First-principles data

Cs1 Lu1 O2 (P6_3/mmc, No. 194); DD-r²SCANH with spin-orbit coupling; calculated band gap: 5.1 eV
Cd2 Na1 Te4 Tl1 (I-42m, No. 121); DD-r²SCANH with spin-orbit coupling; calculated band gap: 1.3 eV